At the ωB97M-V//ωB97X-D3(BJ) level, the gas-phase dissociation Ir(thd)(CO)⁺ → Ir(CO)⁺ + thd (thd: 2,2,6,6-tetramethyl-3,5-heptanedionato) (remark: not checked against measurements) shows a dissociation energy at 0 K of 4.85 eV. According to transition-state theory on r²SCAN+rVV10, the reaction O-H* + AsH3 → O-AsH2* + H2 on a-Al2O3 (7.2 OH/nm²) (1.11 nm² supercell, gas pressure 10 Pa) (remark: this method missed its lab check on sticking probabilities; a lower path may exist; a product has no bond to the surface, and might desorb; includes a surface proton's move; one patch of a glass that a learned potential made; the slab has a lower form) has a log10 of the reverse rate constant in s⁻¹ (250 °C) of -0.1. According to HSE06 (partly with r²SCAN force constants) + T-matrix and Boltzmann transport, an As atom occupying a N lattice site in β-silicon nitride (N(6h) site, q = +2, off-site As resembling an interstitial-vacancy pair, phonon-electron scattering neglected, defect concentration 1×10²⁰ cm⁻³) (remark: the same calculation in r2SCAN missed its lab check on dopants that give free carriers; the defect's scattering is probably a little low; this method makes the pure crystal's conductivity far too high) has a mean phonon-defect scattering rate (2 THz) of 5.0 ns⁻¹, a mean phonon-defect scattering rate (3 THz) of 210 ns⁻¹, a mean phonon-defect scattering rate (4 THz) of 300 ns⁻¹, a mean phonon-defect scattering rate (6 THz) of 220 ns⁻¹, a mean phonon-defect scattering rate (8 THz) of 180 ns⁻¹ and a mean phonon-defect scattering rate (12 THz) of 180 ns⁻¹. According to DFT-r2SCAN, N trapped at a vacancy of Pt in cubic platinum dialuminide (PtAl2) (Fm-3m) (N at a site neighboring 4 Al) (remark: not checked against measurements; a lower, broken-up form of the interstitial isn't counted) has a binding energy of interstitial N to the vacancy (positive if they attract, without zero-point energy) of 2.73 eV and a binding energy of interstitial N to the vacancy (positive if they attract, with zero-point energy) of 2.73 eV. According to r²SCAN+rVV10, P21/c HfO2 with 3.12% of the cations replaced by Ca, charge-balanced by O vacancies at 1.56% site concentration (lattice-matched to the polar phase's (111) plane under +2% biaxial strain, own minimum-energy orientation, cation disorder from a single Hf31CaO63 SQS) (remark: not checked against measurements) has an energy relative to the polar Pca21 film of -9.1 meV per formula unit. According to scalar-relativistic r²SCAN, an isolated system of one neutral neon atom and one neutral nickel atom (most stable electronic state found) has a highest occupied orbital energy (0.45 Å apart) of -7.73 eV, a highest occupied orbital energy (0.5 Å apart) of -7.75 eV, a highest occupied orbital energy (0.6 Å apart) of -6.63 eV, a highest occupied orbital energy (0.7 Å apart) of -5.91 eV, a highest occupied orbital energy (0.8 Å apart) of -5.59 eV and a highest occupied orbital energy (0.9 Å apart) of -5.31 eV. At the r²SCAN+rVV10 level, a gain peak (mostly the symmetric B-H stretch of BH2 bonded to Ge) in the infrared difference spectrum (after less before, reacting groups only, field normal to the surface, 20 cm-1 line width) of the step BH3(g) → BH2* + H* (at neighbouring atoms of two dimers in one row (bare Si and bare Ge)) on bare Si(001) slab with the (2×1) reconstruction (in-plane cell area of 2.4 nm²) (remark: the product may have lower forms) shows a harmonic wavenumber of 2576 cm-1. According to transition-state theory with Eckart tunneling on r²SCAN-D4//ωB97X-D3(BJ), the gas-phase protolysis Ni(tmeda)Cl2 + HCOOH → Ni(tmeda)(HCOO)Cl + HCl (tmeda: tetramethylethylenediamine) (remark: the same calculation in ωB97M-V missed its lab check on rates) has a log10 of the rate constant in cm³ molecule⁻¹ s⁻¹ (100 °C, high-pressure limit) of -15.9, a log10 of the rate constant in cm³ molecule⁻¹ s⁻¹ (200 °C, high-pressure limit) of -15.8, a log10 of the rate constant in cm³ molecule⁻¹ s⁻¹ (300 °C, high-pressure limit) of -15.6 and a log10 of the rate constant in cm³ molecule⁻¹ s⁻¹ (400 °C, high-pressure limit) of -15.5. At the r²SCAN ΔSCF level, an O atom (neighbours Ga at 1.83 Å (which has 4 O), In at 2.03 Å (6 O), In at 2.13 Å (5 O); 3.92 Å from the defect) at interstitial H (charge -1; as H on metal; nearest metals Ga at 1.5 Å, Ga at 2.5 Å, Ga at 2.6 Å, Zn at 3.2 Å and Ga at 3.4 Å) in InGaZnO4 in a low-density amorphous state at 5.53 g/cm³ (remark: not checked against measurements; a learned potential made the glass; usually not the lowest form at this charge; includes a lasting rearrangement of the glass; without the cell's charged background, about 0.2 eV higher per unit of positive charge) shows a core-level O 1s binding-energy shift (relative to its element's mean in the defect-free film) of -0.29 eV. At the PBE0-D3(BJ)//ωB97X-D3(BJ) level, the gas-phase dissociative ionization e⁻ + ZnF(NH2) → ZnF + NH2⁺ + 2 e⁻ (remark: not checked against measurements) shows a thermochemical threshold energy at 0 K of 14.48 eV. According to r²SCAN+rVV10, an unsupported 8-cation-layer (101) slab cleaved from ferroelectric o-ZrO2 (Pca21) (polar axis c, each side gains 1 HCl for every 37 Å² cell, face names follow the film's polarization when cut) (remark: not checked against measurements) has an energy of the crystal that it was cut from relative to the bulk monoclinic (P21/c) phase of 34.8 meV per cation. At the r²SCAN-D4//ωB97X-D3(BJ) level, the gas-phase dissociation Bi(NMe2)3 → Bi(NMe2)2 + NMe2 (remark: not checked against measurements) shows a bond dissociation energy at 0 K of 1.72 eV. At the harmonic transition-state theory on RPBE//rev-vdW-DF2 level, the reaction CH3C(CH2)OH* → CH3C(CH)OH* + H* on Al/Rh-terminated RhAl(110) shows a log10 of the forward rate constant in s⁻¹ (200 °C) of 8.1, a log10 of the forward rate constant in s⁻¹ (300 °C) of 8.9, a log10 of the forward rate constant in s⁻¹ (400 °C) of 9.5, a log10 of the backward rate constant in s⁻¹ (300 °C, per site at unit coverages) of 8.2 and a log10 of the reaction probability per collision from the gas (300 °C) of -9.0. At the ωB97M-V//PBE0-D3(BJ) level, the gas-phase reaction SbH2(vinyl) → SbH3 + C2H2 (remark: not checked against measurements) shows a reaction enthalpy at 298 K of 148.1 kJ/mol, a Gibbs energy of reaction at 298 K and 1 bar of 110 kJ/mol, a Gibbs energy of reaction at 500 K and 1 bar of 84 kJ/mol and a Gibbs energy of reaction at 700 K and 1 bar of 57 kJ/mol. At the PBE0-D3(BJ) level, the gas-phase reaction As(NMe2)3 + H2O → As(NMe2)2(OH) + HNMe2 shows a magnitude of the transition state's imaginary frequency of 206 cm-1, a O-H distance in the transition state (breaking bond) of 1.479 Å, a As-N distance in the transition state (breaking bond) of 2.057 Å, a N-H distance in the transition state (forming bond) of 1.093 Å and a As-O distance in the transition state (forming bond) of 2.325 Å. At the rev-vdW-DF2 level, splitting of chemisorbed CH3NCCH2 into adsorbed CH3NCCH and a hydrogen adatom on Al-terminated RuAl(100) shows a C-H distance in the transition state (breaking bond) of 1.54 Å, a magnitude of the transition state's imaginary frequency (rigid slab) of 1347 cm-1, a net Bader charge on the adsorbate in the transition state of -2.04 e and a zero-point correction to the forward barrier of -0.18 eV. At the r²SCAN on r²SCAN+rVV10 geometries level, an O atom (bonded to H and C, and to Mg of the surface; donating an H bond to O) of intact adsorbed EtOH on bare MgO(100) (coverage 0.71 per nm²) shows a Bader charge of O (ground state) of -1.26 e, a Bader charge of O (with the core hole, counting its charge) of -0.76 e and an adsorbate's gain of Bader electrons with the core hole (which overstates the charge transfer) of 0.16. According to DFT-r2SCAN, a Mg atom occupying a Si lattice site in quartz (silicon dioxide) (P3_221) (spin magnetic moments of 0 and 1 μB in charge states 0 and -1, respectively) (remark: it has rearranged away from the named sites; the spin is unsure; a lower electronic state was found; one vibration describes it poorly; such barriers missed their lab check, and real ones can be far lower) has a classical capture barrier from the configuration-coordinate curves (electron capture at charge 0) of 0.01 eV and a classical capture barrier from the configuration-coordinate curves (hole capture at charge -1) of 0.02 eV. At the DFT-r2SCAN level, a C atom occupying a Si lattice site in C54 titanium disilicide (Fddd) (remark: not checked against measurements) shows a lowest principal value of the elastic dipole (positive if it expands the crystal) of -11.1 eV, a middle principal value of the elastic dipole (positive if it expands the crystal) of -6.0 eV and a highest principal value of the elastic dipole (positive if it expands the crystal) of -1.6 eV. At the r²SCAN+rVV10 on rescaled r²SCAN geometries level, a P interstitial defect in tetragonal copper dialuminide (CuAl2) (I4/mcm) (minimum-energy configuration, P uptake from P2 gas) (remark: not checked against measurements) shows a solution energy (without zero-point energy) of -0.02 eV and a solution energy (with zero-point energy from r2SCAN) of 0.02 eV. At the transition-state theory with Eckart tunneling on ωB97M-V//ωB97X-D3(BJ) level, the vapor-phase conversion of RhH(CO)3 into RhH2Cl(CO)3 via HCl oxidative addition (remark: this method missed its lab check on rates; may be far slower at low pressure) shows a log10 of the rate constant in cm³ molecule⁻¹ s⁻¹ (100 °C, high-pressure limit) of -19.9, a log10 of the rate constant in cm³ molecule⁻¹ s⁻¹ (200 °C, high-pressure limit) of -18.4, a log10 of the rate constant in cm³ molecule⁻¹ s⁻¹ (300 °C, high-pressure limit) of -17.5 and a log10 of the rate constant in cm³ molecule⁻¹ s⁻¹ (400 °C, high-pressure limit) of -16.8. At the a collision-limit estimate on ωB97M(2)//PBE0-D3(BJ) level, the gas-phase reaction Sn(SiH3)4 → Sn(SiH3)3 + SiH3 (remark: not checked against measurements) shows a log10 of an upper bound on the high-pressure rate constant in s⁻¹ (200 °C) of -10.8, a log10 of an upper bound on the high-pressure rate constant in s⁻¹ (300 °C) of -5.6 and a log10 of an upper bound on the high-pressure rate constant in s⁻¹ (400 °C) of -1.9. According to r²SCAN+rVV10//rev-vdW-DF2, HCl on Ni/Si-terminated NiSi(111) with 6.9 preadsorbed Cl atoms/nm² (in-plane cell area 1.16 nm²) (remark: the same calculation in rev-vdW-DF2 missed its lab check on clean surfaces) has an adsorption energy (negative if bound) of -0.30 eV and a change in adsorption energy from the clean surface (positive if weaker) of 0.00 eV. According to RPBE, Ir_6 cluster on the clean W-terminated WC(0001) surface (unreacted with the surface) (remark: the same calculation in r2SCAN+rVV10 missed its lab check; a larger cell may hold a lower, longer shape) has an energy of the heaped or upright form less the flat-lying form of 2.34 eV. At the scalar-relativistic r²SCAN level, an isolated pair of neutral Ni and Ag atoms (lowest electronic state found) shows a highest occupied orbital energy (0.7 Å apart) of -5.18 eV, a highest occupied orbital energy (0.8 Å apart) of -5.14 eV, a highest occupied orbital energy (0.9 Å apart) of -4.90 eV, a highest occupied orbital energy (1 Å apart) of -4.56 eV, a highest occupied orbital energy (1.1 Å apart) of -4.26 eV and a highest occupied orbital energy (1.2 Å apart) of -4.10 eV. At the PBEsol ΔSCF on r²SCAN+rVV10 geometries level, a C atom (bonded to 3 H and C) of intact adsorbed EtI on bare Ru(0001) (coverage 0.99 per nm²) (remark: its lab check passed, but had no case like this; at best metastable, as a reacted form is lower) shows a core-level C 1s binding energy (from the Fermi level, calibrated to one measured line) of 284.72 eV. According to binary-encounter-Bethe (BEB) theory on Hartree-Fock orbitals with an ωB97M-V threshold, gaseous tBuBr (name: tert-butyl bromide) (remark: not checked against measurements) has a total electron-impact ionization cross section at 70 eV of 14.7 Å², a total electron-impact ionization cross section at 100 eV of 14.2 Å², a total electron-impact ionization cross section at 200 eV of 11.0 Å², a total electron-impact ionization cross section at 500 eV of 6.34 Å² and a total electron-impact ionization cross section at 1000 eV of 3.82 Å². According to r²SCAN + T-matrix and Boltzmann transport, a Bi atom occupying an Al lattice site in aluminum nitride (AlN) (defects of charge +2 at 1×10²⁰ cm⁻³, no scattering by free electrons or holes, mean over crystal directions) (remark: this method missed its lab check on dopants that give free carriers; the defect's scattering is probably a little low) has a reduction of the lattice thermal conductivity at 300 K of 69 % and an added thermal resistivity at 300 K of 6.6 m K/kW. At the optB88-vdW//rev-vdW-DF2 level, the step ScI3(ad) + Al(ad) → ScI2(ad) + AlI(ad) on the Al/Sc termination of Al3Sc(111) (remark: the same calculation in rev-vdW-DF2 missed its lab check) shows an activation barrier from the separately adsorbed reactants of 0.95 eV. According to HSE06 on r²SCAN geometries, an O atom (neighbours Zn at 1.96 Å (which has 3 O), Zn at 2.00 Å (3 O), Zn at 2.08 Å (4 O), In at 2.46 Å (6 O), In at 2.63 Å (6 O); 2.84 Å from the defect) with the most spin in its sphere at an O vacancy (charge +1; the missing O was bonded to 4 Zn; nearest metals Zn at 1.8 Å, Zn at 1.9 Å, Zn at 2.0 Å, Zn at 2.5 Å and Zn at 3.2 Å) in In-Zn-O in the amorphous phase (In:Zn at. ratio 1:5) (remark: a learned potential made the glass; this form is never the stable one in HSE06) has a net s spin on the atom (in its PAW sphere) of 0.007 electrons and a net p spin on the atom (in its PAW sphere) of 0.092 electrons. According to HSE06-D3//r²SCAN+rVV10, CoCp(CO)2 adsorbed on fluorinated wurtzite ZnO(10-10), with 11.9 F per nm² (molecular adsorption, coverage 0.75 nm⁻²) (remark: not checked against measurements; the surface is metastable, as it has a lower form; a bond of the surface opens) has an adsorption energy (negative if bound) of -1.15 eV. At the DFT-r2SCAN level, an extra Cu atom in amorphous SiOₓ with x = 1.5 (defect charge -1, E_F at mid-gap, mean over cells (lowest-energy site in each)) (remark: not checked against measurements; the glass is a bond-switching model; the glass settled further in some cells) shows a solution energy (against bulk Cu) of 2.83 eV and a solution energy (against a free Cu atom) of -1.07 eV.